Within r2SCAN+rVV10, cubic RuO4 (external pressure of 0.5 GPa) is found to have an average volume per atom of 13.8 Å³/atom.